DFT results

r2SCAN predicts that B2 CdSc has an enthalpy of formation of -0.33 eV per atom.

r2SCAN gives hexagonal SnHgDy in P-62m an enthalpy of formation of -0.48 eV per atom.

r2SCAN+D4 gives LiH2PO2 in C2/m an enthalpy of formation of -1.49 eV per atom.

PBE predicts that cubic TiBe<sub>2</sub> (titanium diberyllide) in Fd-3m has an enthalpy of formation of -0.19 eV per atom.

PBEsol predicts that cubic Al<sub>3</sub>ZnIr<sub>4</sub> in Im-3m has an enthalpy of formation of -0.77 eV per atom.

r2SCAN gives tetragonal Zn<sub>2</sub>GeO<sub>4</sub> (zinc germanate) in I-42d an enthalpy of formation of -1.74 eV per atom.

r2SCAN gives tetragonal PbHgTaSb in P4/nmm an enthalpy of formation of -0.02 eV per atom.

r2SCAN gives monoclinic NbSe<sub>2</sub>Cl<sub>2</sub> in C2/m an enthalpy of formation of -1.13 eV per atom.

r2SCAN predicts that α-Bi<sub>2</sub>O<sub>5</sub>Se in Aem2 has an enthalpy of formation of -1.20 eV per atom. When Bi2O5Se (Aem2) is measured, the formation enthalpy is -902.5 kJ/mol, or -1.169 eV/atom (polycrystal, 298.15 K, solution calorimetry).

r2SCAN+rVV10 gives cubic YAgCs<sub>2</sub>Cl<sub>6</sub> in Fm-3m an enthalpy of formation of -2.23 eV per atom.

r2SCAN predicts that Pd2Sb in Fm-3m has an enthalpy of formation of -0.36 eV per atom.

r2SCAN+rVV10 gives orthorhombic HfSiTe<sub>4</sub> in Cmc2<sub>1</sub> an enthalpy of formation of -0.50 eV per atom.

HSE06+D3 gives monoclinic SbClF<sub>2</sub> in Cm an enthalpy of formation of -1.87 eV per atom.

r2SCAN gives rock-salt YSe in Fm-3m an enthalpy of formation of -2.01 eV per atom.

r2SCAN predicts that orthorhombic OsRe<sub>2</sub>V<sub>2</sub>Si in Cmmm has an enthalpy of formation of -0.43 eV per atom.

r2SCAN+D4 predicts that VSbO4 in P21/m has an enthalpy of formation of -2.10 eV per atom.